When a substitutional germanium impurity at the nitrogen site (GeN) in β-Si3N4 (charge +3, on the N site with 3 Si at 1.73 to 1.74 Å, atom: N with 4 Si at 1.85 to 1.87 Å, 4.5 Å from the defect) is calculated with r2SCAN (remark: the vacancy's electrons may be shared out unevenly), the Bader charge of N (ground state) is -2.36 e and the change in the Bader charge of N (from the perfect crystal) is -0.03 e.